Within rev-vdW-DF2, AlH2Cl_ads → AlHCl_ads + H_ads on aluminum-terminated Ni2Al3(10-11) (remark: this method missed its lab check) is found to have an activation energy from the adsorbed reactant of 0.46 eV and a transition-state energy referenced to the vapour-phase reactant of -1.86 eV.
the reaction AlH(CH3)* → Al(CH3)* + H* on Al-terminated NiAl(100) was studied in optB88-vdW//rev-vdW-DF2 (remark: the same calculation in rev-vdW-DF2 missed its lab check), where its activation energy from the adsorbed reactant equals 0.37 eV.